DFT results

the (110) Ta2SnO6 surface (space group C2/m) (film thickness 7.1 Å) was studied in r²SCAN+rVV10, where its E_vac − E_CBM equals 2.85 eV.
BaPo (space group Fm-3m) was studied in PBEsol (remark: without LO-TO splitting), where its highest-frequency Γ mode without LO–TO splitting equals 84 cm^-1.
Within r2SCAN, the (010) facet of SrV2O6 (strontium metavanadate) (space group C2/m) (film thickness 5.4 Å) is found to have an average nearest-neighbour interatomic distance of 1.769 Å, a separation of the film's two opposite outermost atomic planes of 5.235 Å and a min. internuclear distance of 1.603 Å.
YSc4 (space group I4/m) was studied in PBEsol, where its volume equals 24.9 A^3/atom.
Within HSE06, a Cu dopant on an Ag site (next to 10 Ag and 2 Sn) in Ag5Sn (space group R32) (1 out of 20) is found to have a substitution energy E_sub of 0.25 eV.
Within PBEsol, MgZn2SSe2 (space group I-4m2) is found to have an enthalpy of formation of -0.88 eV per atom.
the (110) ScCr2Te4 surface (space group C2/m) (film thickness 11.3 Å) was studied in TM, where its electron work function equals 4.69 eV.
Within HISS, the (11-20) Cd2Hg2SSe3 surface (space group P3m1) (film thickness 4.3 Å) is found to have a calculated Eg (direct) of 2.920 eV.
MgLaAu4Zn2 (space group R-3m) was studied in PET-MAD-S 1.6 (machine-learned potential) (remark: without LO-TO splitting), where its highest-frequency Γ mode without LO–TO splitting equals 264 cm^-1.
Within LDA, Sb substituting for Si in TiRuSi (space group Pnma) (25% Sb) is found to have a density of states within about 0.4 eV of the Fermi energy of 0.634 states/eV per atom.
WAs2 (tungsten diarsenide) (space group Cmc21) was studied in r2SCAN, where its calculated Eg equals 0.00 eV.
A Te dopant on an As site (site 2 of 6) in In6GaAs6Sb (space group Cm) (1 out of 18) was studied in r2SCAN (remark: doubtful), where its substitution energy E_sub equals 0.22 eV.
Within HSE06, the (010) BaSrCrO4 surface (space group P21/m) (film thickness 11.5 Å) is found to have an E_vac − E_CBM of 1.71 eV.
A neutral Cu vacancy (9-fold site) in Cu2HfSe3 (space group P21/m) (24-atom cell, from the pure elements) was studied in rVV10, where its ΔEf equals -0.10 eV.
Within rVV10, the (100) ScGeTaO6 surface (space group P42nm) (film thickness 9.3 Å) is found to have an ionization potential (IP) of 7.86 eV.
A Sb dopant on a Nb site in a sheet of NbSn3S8 (1 out of 4) was studied in rev-vdW-DF2 (remark: doubtful: it includes the strain energy of another functional's geometry), where its substitution energy E_sub equals 2.29 eV.
HfCuZn (space group P-6m2) was studied in HSE06, where its density of states within about 0.4 eV of the Fermi energy equals 0.614 states/eV per atom.
the (100) Tl2PtCl5Br surface (space group I4mm) (film thickness 6.9 Å) was studied in r²SCAN+rVV10, where its ionization potential (IP) equals 7.12 eV.
the (001) Pt2Ag surface (space group P21/m) (film thickness 8.3 Å) was studied in HISS+SOC (remark: doubtful: it includes the strain energy of another functional's geometry), where its E_surf equals 1.44 J m-2.
A S dopant on a Se site in La2AsSe (space group P4/mmm) (1 out of 8) was studied in PBEsol, where its substitution energy E_sub equals -0.34 eV.
Nb4VN5 (space group P-6m2) was studied in AM05, where its density of states within about 0.4 eV of the Fermi energy equals 0.192 states/eV per atom.
Within PBEsol, YHOSe (space group P21/m) is found to have a lowest optical-branch frequency at the BZ center (negative for an imaginary mode) of 92.21 cm^-1.
LaInZnTe3 (space group P21/m) was studied in r2SCAN, where its enthalpy of formation equals -0.97 eV per atom.
Within r2SCAN, P substituting for As (next to 2 Ga and 2 In) in In2GaAlAs4 (space group P-4m2) (1 in 16) is found to have a lattice parameter a of 4.148 Å, a cell parameter along the c axis of 11.78 Å, an average bond length at the dopant site (4 nearest neighbors) of 2.487 Å and an atomic volume change ΔΩ/Ω0 of -0.676 %.